crystal; case; theory; remark; result
first intermediate in the aqueous cleavage of the Si-O bond of Si(CH3)(OH)2-OSiH3 (a cluster model of a low-k organosilicate) by HF; "2 further explicit waters, etchant at 1 mol/L, associative path; at this point: adduct"; ωB97M-V/SMD//B3LYP-D4; -; "Wiberg bond index of the Si–O bond to the leaving group 0.51; IAO atomic charge at the Si centre 1.82 e; IAO charge on the leaving O -1.02 e; Wiberg bond order of the new Si–F bond 0.46"
INT3 of Si-O bond cleavage in the Si(OH)2F-OSi(OH)3 cluster model of SiO2 by HF in aqueous solution; "1 further explicit water, etchant at 1 mol/L, associative path; at this point: adduct"; ωB97M-V/SMD//B3LYP-D4; -; "Wiberg bond index of the Si–O bond to the leaving group 0.34; IAO atomic charge at the Si centre 1.99 e; IAO charge on the leaving O -0.86 e"
first saddle point along the Si–O bond-breaking path for Si(GeH3)3-OH (SiGe cluster model) + H2O in the aqueous phase; "3 further explicit waters, in pure water, associative path; at this point: Si-O forms and H transfer"; ωB97M-V/SMD//B3LYP-D4; the vibrations don't confirm a saddle; "Wiberg bond index of the Si–O bond to the leaving group 0.66; IAO atomic charge at the Si centre 0.87 e; IAO charge on the leaving O -0.86 e; Wiberg index for the partially formed Si-O bond 0.45"
third intermediate in the aqueous cleavage of the Si-O bond of SiF-O at a corner of the prism Si6O9, on the edge between its two triangles, whose other corners bear H (a cluster model of SiO2) by H3PO4; "3 further explicit waters, etchant at 1 mol/L, associative path; at this point: adduct"; ωB97M-V/SMD//B3LYP-D4; -; "Wiberg bond index of the Si–O bond to the leaving group 0.41; IAO atomic charge at the Si centre 1.87 e; IAO charge on the leaving O -0.84 e"
first transition state in the aqueous cleavage of the Si-O bond of Si(CH2OH)(OH)2-OSiH3 (a cluster model of a low-k film or a silane's monolayer) by water (helped by H3PO4); "3 further explicit waters, etchant at 1 mol/L, associative path; at this point: Si-O forms and H transfer"; ωB97M-V/SMD//B3LYP-D4; a structure keeps a stray imaginary mode; "Wiberg bond index of the Si–O bond to the leaving group 0.51; IAO atomic charge at the Si centre 1.75 e; IAO charge on the leaving O -1.01 e; Wiberg index for the partially formed Si-O bond 0.48"
first transition state for wet HF2⁻ cleavage of the Si-O bond in Si(CH3)(OH)2-OSiH3, a low-k organosilicate cluster model, in water; "2 further explicit waters, etchant at 1 mol/L, associative path; at this point: Si-F forms"; ωB97M-V/SMD//B3LYP-D4; -; "Wiberg bond index of the Si–O bond to the leaving group 0.62; IAO atomic charge at the Si centre 1.81 e; IAO charge on the leaving O -1.04 e; Wiberg index for the partially formed Si-F bond 0.23"
third transition state in the aqueous cleavage of the Si-O bond of Si(OH)3-OB(OH)3⁻ (a cluster model of borosilicate glass) by HF with H3PO4; "3 further explicit waters, etchant at 1 mol/L, its parts already together, associative path; at this point: Si-O breaks"; ωB97M-V/SMD//B3LYP-D4; -; "Wiberg bond index of the Si–O bond to the leaving group 0.20; IAO atomic charge at the Si centre 1.96 e; IAO charge on the leaving O -0.75 e"
the second intermediate in the aqueous cleavage of the Si-O bond of Si(OSiH3)(OH)2-OH (a cluster model of SiO2) by two HF; "3 further explicit waters, etchant at 1 mol/L, its parts already together, associative path; at this point: adduct"; ωB97M-V/SMD//B3LYP-D4; -; "Wiberg bond index of the Si–O bond to the leaving group 0.68; IAO atomic charge at the Si centre 1.93 e; IAO charge on the leaving O -0.88 e; Wiberg bond order of the new Si–F bond 0.51"